Computed values

Compound; Symmetry; Functional; Frequency of the lowest Γ-point optical mode (negative values denote imaginary frequencies) [cm-1]
NbTaTi₂O₈; C222; MACE-MPA-0 (machine-learned potential); 43.73